Calculations on LaLuTa2O8 (P-1) (2 + 2 superlattice) with PBE yield a formation enthalpy of -3.3 eV per atom.

With PBEsol, we obtain for LiTaS3 (#161) a formation enthalpy of -1.0 eV per atom.

With revPBE, we obtain for ordered Al2Sb0.5As0.5Bi (#115) (SL with (m, n) = (3, 3)) (remark: doubtful: it includes the strain energy of another functional's geometry) a formation enthalpy of -0.1 eV per atom.

With PBE, we obtain for HfSiO4 (#216) a formation enthalpy of -3.1 eV per atom. As measured, HfSiO4 (hafnon (zircon structure), I41/amd) has a formation enthalpy of -2050.6 kJ/mol (298 K, drop solution calorimetry).

With PBEsol, we obtain for TiWV2O8 (#3) (SL with (m, n) = (2, 2)) a formation enthalpy of -2.5 eV per atom.

With AM05, we obtain for CsAgO (#63) (remark: doubtful: it includes the strain energy of another functional's geometry) a formation enthalpy of -0.7 eV per atom.

Calculations on Li2MgAg (Pmma) (2 + 2 superlattice) with PBE yield a formation enthalpy of -0.2 eV per atom.

With vdW-DF-cx, we obtain for Ta2CuAgS4 (P3m1) (1 + 1 superlattice) a formation enthalpy of -1.0 eV per atom.

With SevenNet-0 (machine-learned potential), we obtain for IrNi2Cu3 (P3m1) a formation enthalpy of 0.1 eV per atom.

With PBEsol, we obtain for HfTiTa2N4 (Pmm2) (2 + 2 superlattice) (remark: doubtful: it includes the strain energy of another functional's geometry) a formation enthalpy of -1.5 eV per atom.

With MACE-MPA-0+D3(BJ) (machine-learned potential), we obtain for CdZnSeTe (P3m1) a formation enthalpy of -0.5 eV per atom.

Calculations on a two-dimensional (2D) nanosheet of ordered In0.5Ga0.5Te with PBE+D3 (remark: doubtful: it includes the strain energy of another functional's geometry) yield a formation enthalpy of -0.3 eV per atom.